Calculated properties

Formula	Case	Theory	Result
reactant complex of the gas-phase oxygen transfer Rh(acac) + N2O → RhO(acac) + N2	triplet; acac: acetylacetonate	ωB97X-D3(BJ)	Rh-N distance (additional bond between the two reactants) 2.04 Å; Rh-N Mayer bond order (additional bond between the two reactants) 0.35; total Hirshfeld charge on the first reactant's atoms -0.04 e; net spin population on the first reactant's atoms 1.98
gaseous Rh(NH3)⁺	triplet, cation of: amminerhodium	ωB97X-D3(BJ)	Rh-N distance 2.158 Å
gaseous Rh(NH2)2	name: diamidorhodium	ωB97X-D3(BJ)	Rh-N distance (center to ligand) 1.870 Å; N-Rh-N angle 144 degrees